First-principles data

PBEsol ΔSCF on r2SCAN+rVV10 geometries run on bare Ru(0001) surface, C atom (bonded to 3 F and C) of intact adsorbed CF3COOH, at a coverage of 0.99/nm² (remark: its lab check passed, but had no case like this) finished: C 1s core-level binding energy (CLBE, Fermi-level reference, aligned to one measured peak) = 290.88 eV
ωB97M-V//ωB97X-D3(BJ) run on gas-phase dissociation AsCl2(OEt) → AsCl2 + OEt (remark: not checked against measurements; a structure keeps a stray imaginary mode) finished: bond dissociation energy at 0 K = 3.13 eV
PBEsol ΔSCF on r2SCAN+rVV10 geometries run on Ir(111), with a quarter layer of O in fcc hollows (2×2), O atom (bonded to 2 H, and to Ir of the surface) of intact adsorbed H2O, coverage 0.98 per nm² (remark: not checked against measurements) finished: oxygen 1s core-electron binding energy shift (ΔCEBE) from O bonded to 2 H in gaseous H2O, after addition of the work function of the surface without adsorbate = -0.75 eV
HSE06-D3//r2SCAN+rVV10 run on atomic O adsorbed on fluorinated rutile SnO2(110), with 4.7 terminal F and 4.7 bridging F per nm², surface coverage 0.78 /nm² (remark: not checked against measurements; depends on the slab's thickness) finished: adsorption energy (negative if bound) = -0.46 eV, E(adsorbate/surface) − E(surface) − ½E(O2) = 2.25 eV
LAK run on Ti substituting for Hf in a TiN(001)/monoclinic HfO2(010)/TiN(001) stack, monoclinic HfO2 region, 3.3 Å away from the last atomic plane of the electrode at interface 1, bonded to 7×O, 9.4×10¹³ cm⁻² (remark: one site in one model; includes another atom's leaving its site) finished: defect-induced gain in Bader electrons of the electrode = -0.16, QTAIM atomic charge of Ti = 2.30 e
r2SCAN + spin-orbit coupling + Boltzmann transport with a constant relaxation time run on La2Te5 (Cmcm), r2SCAN structure, axes a < c < b (remark: the same calculation in r2SCAN missed its lab check on Hall coefficients for a constant mean free path; without dispersion, so weakly bound layers or chains may lie too far apart; the mean Hall coefficient's sign depends on the scattering that is assumed; may not be converged; so anisotropic that a polycrystal's value can lie far from the mean; numerically unsure, as it hardly conducts in one direction) finished: initial slope dρ_H/dB of the ordinary Hall resistivity for B ∥ a at 295 K (negative if electron-like) = -40.4 ×10⁻¹⁰ m³/C, initial slope dρ_H/dB of the ordinary Hall resistivity for B ∥ b at 295 K (negative if electron-like) = 0.642 ×10⁻¹⁰ m³/C, low-field ordinary Hall coefficient R_H at 295 K for B ∥ c = -25.8 ×10⁻¹⁰ m³/C, orientation-averaged normal Hall coefficient at 295 K (low field, negative for n-type conduction) = -21.9 ×10⁻¹⁰ m³/C
ωB97M-V//ωB97X-D3(BJ) run on fragmentation of gaseous NiBr(NH2)⁺ to Ni(NH2)⁺ and a neutral Br atom (remark: not checked against measurements; a ground state's spin is unsure; spin-contaminated) finished: 0 K dissociation energy = 1.74 eV
DFT-PBEsol run on 2×1-reconstructed (100) face of silicon with one hydrogen atom chemisorbed on every dimer atom, band of the wag of CH2 bonded to C and N (mixed with the umbrella of CH3 bonded to C; one mode per cell) at the reacting site after the step Si-H* + Hf(NEtMe)4 → Si-NEtMe* + HfH(NEtMe)3, 1.2 nm² per periodic cell (remark: not checked against measurements; the product may have lower forms; rough, from few k-points) finished: sum of the two in-plane components of the infrared intensity per cell = 1.7 km/mol